{"compound": "monoclinic HfO2", "system": "Si_{Hf}-Li_{i}, charge 0, spin 1/2, about C1 symmetry, nucleus: Hf with 7 O at 2.04 to 2.24 Å, 3.37 Å from the atom with the most spin", "method": "r²SCAN on HSE06 geometries", "remark": "this charge is never the stable one", "net spin on the atom (in its Voronoi cell) [electrons]": 0.008}